Simulation summary

When Cu2B2STe3 in C2 is calculated with PET-MAD-S 1.6 (machine-learned potential), the volume per atom is 19.6 Å³/atom.
When ordered Ga0.5In0.5AlO3 in P-3m1, #164 is calculated with hybrid DFT (HSE06), the volume per atom is 10.1 Å³/atom.